Computed values

According to HSE06, a C atom (bonded to 3 Si at 1.85 to 1.88 Å; 0.0 Å from the defect's centre; 0.9 Å into the 4H-SiC from the interface) at a C dangling bond (backed by three Si) (charge 0; spin moment 1 μB; 0.9 Å into the 4H-SiC from the interface) in a stack of 4H-SiC(11-20)/SiO2 interface structure (remark: one small model of the interface) has an intrinsic-atomic-orbital (IAO) charge of C (ground state) of -0.84 e.